crystal; case; theory; stretched Ru-C bond length in the TS geometry (bond breaking) [angstrom]; absolute value of the transition-state imaginary frequency, frozen slab [cm^-1]; q_Bader(ads) at the TS [e]; ZPVE correction to the forward barrier height [eV]
reaction Ru(C2H5)Cp(CO)2* → RuCp(CO)2* + C2H5* on Ru(10-15) precovered with 4.1 C2H5 per nm²; 1.69 nm² cell; rev-vdW-DF2; 2.78; 118; -1.13; -0.06